SrPdPt₂O₆ (Cmmm, #65), under biaxial strain of +3% in the (100) plane
functional: hybrid DFT (HSE06)
remark: doubtful
calculated band gap: 1.24 eV

Ag2HfBr6 (P-31m)
functional: vdW-DF2
calculated band gap: 1.95 eV